Calculated properties

We ran rev-vdW-DF2 on RuCl2(CO)3* → RuCl2(CO)2* + CO* on C2H5-precovered Ru(0001) (3.9 C2H5/nm²) (1.02 nm² cell) and found that its Ru-C distance in the transition state (breaking bond) is 3.19 Å, its magnitude of the transition state's imaginary frequency (rigid slab) is 96 cm-1, its net Bader charge on the adsorbate in the transition state is -1.38 e and its zero-point correction to the forward barrier is -0.01 eV.